DFT results

According to PBE, TiReB (Fmmm) has a D(E) averaged from about 0.2 eV below to about 0.2 eV above E<sub>F</sub> of 0.422 states/eV per atom.
At the LDA level, MoReTe4 (P-6m2) shows a D(E) averaged from about 0.2 eV below to about 0.2 eV above E<sub>F</sub> of 0.619 states/eV per atom and a maximum site-projected spin moment of 0.000 μ_B.
At the PBE level, NbW5IrPt (Pmm2) shows a D(E) averaged from about 0.2 eV below to about 0.2 eV above E<sub>F</sub> of 1.058 states/eV per atom.
According to PBE, VWN2 (Amm2) (+3% uniaxial strain along [001]) has a D(E) averaged from about 0.2 eV below to about 0.2 eV above E<sub>F</sub> of 0.512 states/eV per atom.
At the PBE level, ordered Sn<sub>0.5</sub>Ge<sub>0.125</sub>Si<sub>0.375</sub> (Pm) (-3% uniaxial strain parallel to [010]) shows a D(E) averaged from about 0.2 eV below to about 0.2 eV above E<sub>F</sub> of 0.097 states/eV per atom, a strain-induced change in total energy of 6.014 meV per atom and a uniaxial tensile stress (negative in compression) of -2.170 GPa.
At the LDA level, MoRu (P-6m2) (at a pressure of 2.5 GPa) shows a D(E) averaged from about 0.2 eV below to about 0.2 eV above E<sub>F</sub> of 0.897 states/eV per atom and a mean magnitude of the group velocity on the Fermi surface of 5.098 10⁵ m/s.
According to PBEsol, In<sub>2</sub>NSb (R-3m) has a D(E) averaged from about 0.2 eV below to about 0.2 eV above E<sub>F</sub> of 0.434 states/eV per atom and a mean magnitude of the group velocity on the Fermi surface of 6.914 10⁵ m/s.
According to PBEsol, TaIrCo2 (P4/mmm) (+1.12% shear strain between [110] and [001]) has a D(E) averaged from about 0.2 eV below to about 0.2 eV above E<sub>F</sub> of 0.823 states/eV per atom, a mean magnitude of the group velocity on the Fermi surface of 3.053 10⁵ m/s, a strain-induced change in total energy of 1.029 meV per atom and a shear stress of 2.318 GPa.